Simulation summary

Formula  System  Method  Result
third transition state in the aqueous cleavage of the Si-O bond of Si(OH)2F-OSiH3 (a cluster model of SiO2) by acid hydrolysis with H3O⁺  4 further explicit waters, etchant at 1 mol/L, associative path; at this point: H transfer  ωB97M-V/SMD//B3LYP-D4  Wiberg bond order between the central Si and the leaving O 0.45; IAO net charge q(Si) of the central atom 1.92 e; net atomic charge of the leaving O from IAO population analysis -0.91 e
intermediate in the aqueous cleavage of the Si-O bond of SiH-O at a corner of the cage Si4O6, whose other corners bear H (a cluster model of hydrogen silsesquioxane) by HF  3 further explicit waters, etchant at 1 mol/L, associative path; at this point: adduct  ωB97M-V/SMD//B3LYP-D4  Wiberg bond order between the central Si and the leaving O 0.62; IAO net charge q(Si) of the central atom 1.63 e; net atomic charge of the leaving O from IAO population analysis -1.00 e; Wiberg bond order of the new Si–F bond 0.43
fourth intermediate in the aqueous cleavage of the Si-O bond of SiF3-OB(OH)3⁻ (a cluster model of borosilicate glass) by water (helped by H3PO4)  3 further explicit waters, etchant at 1 mol/L, associative path; at this point: adduct  ωB97M-V/SMD//B3LYP-D4  Wiberg bond order between the central Si and the leaving O 0.42; IAO net charge q(Si) of the central atom 1.96 e; net atomic charge of the leaving O from IAO population analysis -0.74 e
Si(OH)F2-OSiH3 cluster model of SiO2 at the first transition state of silicon–oxygen bond scission by NH2O⁻ in water  3 further explicit waters, etchant at 1 mol/L, associative path; at this point: Si-O forms and 2 H transfers  ωB97M-V/SMD//B3LYP-D4  Wiberg bond order between the central Si and the leaving O 0.66; IAO net charge q(Si) of the central atom 1.92 e; net atomic charge of the leaving O from IAO population analysis -1.03 e; Wiberg index for the partially formed Si-O bond 0.36